First-principles data

crystal & symmetry & functional & result \\
\hline
calcium lead uranium sulfide CaPb₂US₆ & P2₁/c & r2SCAN+rVV10 & average Bader charge of Ca 1.52 e; average Bader charge of Pb 1.14 e; average Bader charge of U 2.20 e; average Bader charge of S -1.00 e \\
Mn3Co & P4/mmm & DFT-r2SCAN & average Bader charge of Mn 0.18 e; average Bader charge of Co -0.54 e \\
gadolinium copper oxide Gd₂CuO₄ & I4/mmm & DFT-r2SCAN & average Bader charge of Gd 2.13 e; average Bader charge of Cu 0.99 e; average Bader charge of O -1.31 e \\
intermetallic La₄Zn₃In₅ & Pm & DFT-r2SCAN & average Bader charge of La 1.34 e; average Bader charge of Zn -0.54 e; average Bader charge of In -0.75 e \\
Sm(NH₂SO₃)₃·2H₂O & P1̄ & r2SCAN+rVV10 & average Bader charge of Sm 2.40 e; average Bader charge of N -1.38 e; average Bader charge of H 0.54 e; average Bader charge of S 3.92 e; average Bader charge of O -1.40 e \\
intermetallic MgIn₂Sn & P4mm & DFT-r2SCAN & average Bader charge of Mg 1.42 e; average Bader charge of In -0.30 e; average Bader charge of Sn -0.83 e \\
hafnium palladium antimonide Hf₃Pd₃Sb₄ & I4̄3d & DFT-r2SCAN & average Bader charge of Hf 1.72 e; average Bader charge of Pd -1.18 e; average Bader charge of Sb -0.41 e \\
strontium indium germanide Sr₂In₇Ge & P4̄m2 & DFT-r2SCAN & average Bader charge of Sr 1.43 e; average Bader charge of In -0.31 e; average Bader charge of Ge -0.67 e \\
intermetallic SrMg₄Au₅ & P4/mmm & DFT-r2SCAN & average Bader charge of Sr 1.32 e; average Bader charge of Mg 1.61 e; average Bader charge of Au -1.56 e \\
In2ZrBr6 & P4/mnc & r2SCAN+rVV10 & average Bader charge of In 0.79 e; average Bader charge of Zr 2.26 e; average Bader charge of Br -0.64 e \\
lanthanum yttrium selenide LaY₆Se₈ & Fm3̄m & r2SCAN+rVV10 & average Bader charge of La 1.59 e; average Bader charge of Y 1.76 e; average Bader charge of Se -1.52 e \\
Hf2AlSn3 & Amm2 & DFT-r2SCAN & average Bader charge of Hf 1.21 e; average Bader charge of Al 0.31 e; average Bader charge of Sn -0.91 e \\